Compound; Symmetry; Theory; Remark; Formation energy [eV per atom]
cubic YPdP; F-43m, No. 216; DFT-HSE06; -; -1.26
trigonal LiScSeTe; P3m1, No. 156; PET-MAD-S 1.6 (machine-learned potential); -; -1.57
Cs3Li2Br5; Imm2; DFT-r2SCAN; -; -2.01
LaGa2Si2; P-3m1; DFT-HSE06; -; -0.40
hexagonal Lu4SnC2Bi; P-6m2, No. 187; DFT-PBEsol; -; -0.66
hexagonal HfPt2Ga; P63/mmc, No. 194; BLYP; -; -0.95
WNbS2Se2; R3m; DFT-HSE06; doubtful: it includes the strain energy of another functional's geometry; -0.88
monoclinic Y4Ge2Br3Cl; Cm, No. 8; rVV10; -; -1.67
rhombohedral Sn4SiGe3; R3m, No. 160; optB88-vdW; -; 0.10
orthorhombic HHgOF; Pnma, No. 62; AM05; -; -1.12
trigonal RbCdTlCl6; P312, No. 149; DFT-r2SCAN; -; -1.38
hexagonal SrPd2Al; P63/mmc, No. 194; DFT-r2SCAN; -; -0.78
rhombohedral CdAl4As4S; R3m, No. 160; AM05; -; -0.45
tetragonal Hg4S2SeTe; I-4, No. 82; DFT (LDA); -; -0.22
YCo2SiP; I4mm; r2SCAN+rVV10; -; -0.96
BaAg2SiS3Se; P1; r2SCAN+SOC; -; -1.05